First-principles data

[r2SCAN+rVV10] Li2PdI6 (lithium palladium iodide) [P-31m]: theoretical smallest same-k valence-to-conduction gap with SOC = 0.43 eV